formula  symmetry  functional  Debye temperature (elastic) [K]
KO2Sb  C2/c  PBEsol  244.7
scandium vanadate  Cmcm  PET-OMAD-S (machine-learned potential)  519.4
Ti3W5  Pmm2  PBEsol  220.5
CsLaSeTe  R3m  PBEsol  175.0
Hg2MgTe6Zn3  P3m1  PBEsol  174.0
α-cadmium diphosphide  -  PBEsol  310.2
Y2ZnAl  Amm2  PET-OMAD-S (machine-learned potential)  293.7
In3AlSb3As  Pmm2  PET-OMat-S (machine-learned potential)  216.1
P2PtSr  P2/m  PBEsol  293.3
Ga2AlP2Sb  Imm2  MACE-MPA-0 (machine-learned potential)  348.0
NiV  P4/mmm  HSE06  513.4
Ti3Al5  Fmm2  PBEsol  421.6
BaIn2La  P4/mmm  PBEsol  176.5
B4Ca2Co2Rh3  Fmmm  PBEsol  545.5
magnesium germanium nitride  I-42d  PBEsol  619.1
S2SbY3  Immm  PBEsol  341.0
Se2SnSr  R-3m  PBEsol  246.8
Al2Ca2MgSe6  P1  PBEsol  192.1
GeMgS4Zn  I-4  PBEsol  317.5
COTi2  R3m  PBEsol  831.3
RhSi2  Fm-3m  vdW-DF2  150.1
La2CF2  P-3m1  rVV10  352.9
O6PtSr2Te  C2/m  PBEsol  351.5
Pt2ScZn  I4/mmm  PBEsol  306.6